DFT results

clean Si-Co-Si trilayer-terminated CoSi$_{2}$(111), C atom (bonded to H and 2 C, and to Co of the surface) of intact adsorbed hexafluoroacetylacetone (enol), θ = 0.91 nm⁻²; r2SCAN ΔSCF on r2SCAN+rVV10 geometries (remark: not checked against measurements); core-level C 1s binding-energy shift (relative to C bonded to H and 2 C in gaseous Hhfac, after adding the adsorbate-free surface's work function): -2.22 eV; initial-state part of the C 1s shift (relative to C bonded to H and 2 C in gaseous Hhfac, after adding the adsorbate-free surface's work function): 0.81 eV; final-state (screening) part of the C 1s shift (relative to C bonded to H and 2 C in gaseous Hhfac, after adding the adsorbate-free surface's work function): -3.03 eV
bare monoclinic HfO2(001), C atom (bonded to H and 2 C; one of 3 alike) of intact adsorbed pyridine, coverage 0.95 per nm²; r2SCAN ΔSCF on r2SCAN+rVV10 geometries (remark: not checked against measurements; the surface is metastable, as it has a lower form; a bond of the surface opens); core-level C 1s binding-energy shift (relative to C bonded to H and 2 C in gaseous pyridine, 1.39 and 1.39 Å from its heavy neighbours): 0.44 eV; initial-state part of the C 1s shift (relative to C bonded to H and 2 C in gaseous pyridine, 1.39 and 1.39 Å from its heavy neighbours): 1.55 eV; final-state (screening) part of the C 1s shift (relative to C bonded to H and 2 C in gaseous pyridine, 1.39 and 1.39 Å from its heavy neighbours): -1.11 eV
amorphous Al2O3 with 7.2 OH per nm², C atom (bonded to 3 H and N) of intact adsorbed MeNH2, coverage 0.90 per nm²; r2SCAN ΔSCF on r2SCAN+rVV10 geometries (remark: not checked against measurements; one small patch, and a learned potential made the glass; the surface is metastable, as it has a lower form); core-level C 1s binding-energy shift (relative to C bonded to 3 H and N in gaseous MeNH2): 0.19 eV; initial-state part of the C 1s shift (relative to C bonded to 3 H and N in gaseous MeNH2): 1.24 eV; final-state (screening) part of the C 1s shift (relative to C bonded to 3 H and N in gaseous MeNH2): -1.05 eV
bare Rh(111), C atom (bonded to 3 H and N; one of 3 alike) of intact adsorbed NMe3, coverage 1.01 per nm²; PBEsol ΔSCF on r2SCAN+rVV10 geometries (remark: not checked against measurements); core-level C 1s binding-energy shift (relative to C bonded to 3 H and N in gaseous NMe3, after adding the adsorbate-free surface's work function): -0.66 eV